Computed values

LDA run on intermetallic Ir6NiGa5, (001)-oriented slab, roughly 13 Å in thickness, corresponding to a {110} face of the cubic parent (remark: doubtful) finished: work function Φ = 5.26 eV
HSE06 run on La3CuGeS7 in P6_3, Bi on the S site (BiS) (site 2 of 3), on 1 of 14 sublattice sites (remark: doubtful: a hybrid seldom loses a moment, so this one has probably kept a false state from its start) finished: calculated max. energy gap near EF = 1.441 eV, calculated HOMO-LUMO energy gap ΔEHL = 0.000 eV, net magnetic moment of the simulation cell (spin only) = 0.000 μ_B, largest local spin magnetic moment μ_spin = 0.000 μ_B [experiment: undoped La3CuGeS7 (hexagonal, P63): band gap 2.57 eV (approximate value)]
HSE06 run on LiTlSe2 in I-42d, (110) surface, 6.3 Å film finished: conduction band minimum below the vacuum level = 4.14 eV
Stillinger-Weber (force field) run on CdZn3Se3Te in P3m1 finished: shear modulus (VRH average) = 28.41 GPa, E_VRH = 74.68 GPa, C11 = 121.2 GPa, C12 = 55.38 GPa, C13 = 40.94 GPa, C33 = 95.02 GPa
r²SCAN+rVV10 run on cadmium tin zinc telluride (CdSnZn2Te4) in I-4, (100) surface plane, 9.8 Å slab finished: conduction band minimum below the vacuum level = 4.29 eV
WC run on intermetallic La2ScAg(110) surface in P4mm, 5.0 Å slab finished: density of states N(E) averaged over approximately EF ± 0.2 eV = 1.345 states/eV per atom
PBEsol run on lithium scandium palladium germanide (LiScPdGe) in F-43m finished: extraordinary minus ordinary refractive index = 0.000
rev-vdW-DF2 run on ScZrIn in P63/mmc, (10-10) surface, 8.6 Å film (remark: doubtful: it includes the strain energy of another functional's geometry) finished: γ_surf = 1.53 J m⁻²
HSE06 run on magnesium copper zinc selenide (MgCuZn2Se4) in I-42m, (100) surface plane, 14.0 Å slab (remark: doubtful: it includes the strain energy of another functional's geometry) finished: γ_surf = 0.26 J m⁻²
HSE03 run on intermetallic TaRh2Al(110) surface in P4/mmm, 4.1 Å slab finished: work function Φ = 4.44 eV
r2SCAN run on vanadium iron gallium selenide (V3FeGaSe8) in R3m, neutral missing Se atom (Va_Se) (next to 3 V), vs. pure elements, 26 atoms/cell finished: energy of formation = 1.94 eV
PBEsol run on Sn2TeSeO10 in C2 (remark: doubtful) finished: hole conductivity effective mass (directional harmonic mean) = 2.538 m₀
RS-DDH run on potassium lithium scandium chloride (K2LiScCl6) in I4/m, Tl on the K site (TlK), on 1 of 10 sublattice sites finished: calculated max. energy gap near EF = 6.776 eV, calculated HOMO-LUMO energy gap ΔEHL = 6.776 eV
HSE06 run on MgTi5N6 in C2/m finished: density of states N(E) averaged over approximately EF ± 0.4 eV = 0.237 states/eV per atom
BEEF-vdW run on Pb3SnSSe3 in Pmm2, Cl on the Se site (ClSe) (site 2 of 3), on 1 of 12 sublattice sites (remark: doubtful: the cells may differ in a second way, such as a distortion that only some of them made, so their differences needn't come from the stated change) finished: substitution energy E_sub = -0.52 eV
TASK run on Hf2SSe3, sheet finished: calculated max. energy gap near EF = 1.688 eV, calculated HOMO-LUMO energy gap ΔEHL = 1.688 eV
HISS run on sodium yttrium thallium chloride (NaYTl2Cl6) in R-3 finished: calculated energy gap = 5.74 eV
PBEsol run on niobium oxide (NbO) in Pm-3m, Ag on the Nb site (AgNb), on 1 of 12 sublattice sites finished: density of states N(E) averaged over approximately EF ± 0.4 eV = 0.428 states/eV per atom
r²SCAN+D3(BJ) run on intermetallic Mg4Pt5Al in P4/mmm finished: density of states N(E) averaged over approximately EF ± 0.4 eV = 0.227 states/eV per atom
r2SCAN run on scandium vanadium oxide (ScVO4) in Cmcm, Sn on the vanadium site (Sn_V), on 1 of 6 sublattice sites finished: a-axis lattice constant = 5.708 Å, unit cell dimension b = 8.508 Å, c lattice constant = 6.518 Å, average distance from the dopant site to its 4 nearest neighbors = 1.940 Å, per-atom volume change ΔV/V0 = 1.353 %
r²SCAN+D3(BJ)-ATM run on ScAsS in P4/nmm finished: formation energy per atom = -1.60 eV per atom
HSE06+D3(BJ) run on VPt2Se4Te2 in C2/m, neutral vanadium-on-Te antisite defect, vs. pure elements, 27 atoms/cell (remark: doubtful: it includes the strain energy of another functional's geometry) finished: energy of formation = 0.93 eV
vdW-DF2 run on Ta3NbV in C2/m (remark: doubtful: it includes the strain energy of another functional's geometry) finished: formation energy per atom = 0.09 eV per atom
PET-OMAD-S (machine-learned potential) run on intermetallic YAlSn2 in P4/mmm, neutral Al-on-Sn antisite defect (AlSn), vs. pure elements, 32 atoms/cell finished: energy of formation = 0.16 eV
OFR2 run on rubidium sodium sulfide (RbNaS) in P4/nmm, Ag on the Na site (AgNa), on 1 of 8 sublattice sites finished: substitution energy E_sub = 1.43 eV
CHGNet 0.3.0 (machine-learned potential) run on PtZn3 in I4/mmm, (100) surface, 7.6 Å film finished: γ_surf = 0.42 J m⁻²
PBEsol run on MgZrAu6 in C2/m, Hf substituting for Zr, 1 in 4 finished: density of states N(E) averaged over approximately EF ± 0.4 eV = 0.350 states/eV per atom
r²SCAN+D3(BJ) run on Pt2SSe3 in P2_1/m finished: density of states N(E) averaged over approximately EF ± 0.4 eV = 0.152 states/eV per atom
PBEsol run on fcc Ir(311) surface, 10.4 Å slab finished: work function Φ = 5.40 eV [experiment: Ir (Fm-3m): work function 5.27 eV (thermionic)]
PBEsol run on intermetallic Zr3NbCu2 in P4/mmm (remark: without LO-TO splitting) finished: highest-frequency Γ mode without LO–TO splitting = 222 cm-1
r2SCAN run on Hf2Ta2Se7Te in Pm finished: density of states N(E) averaged over approximately EF ± 0.4 eV = 0.359 states/eV per atom
r2SCAN run on In7As5Sb2 in Immm, neutral missing As atom (VAs) (site 1 of 3), vs. pure elements, 28 atoms/cell finished: energy of formation = 0.06 eV